Ti3NiPd3As4 (space group Pm) by r2SCAN => formation energy -0.74 eV/atom
beryllium platinum bromide (Be2PtBr8) (space group C2/m, monoclinic) by HSE06 => calculated least direct gap 2.33 eV, calculated band gap with spin-orbit coupling 2.17 eV, calculated least direct gap with spin-orbit coupling 2.31 eV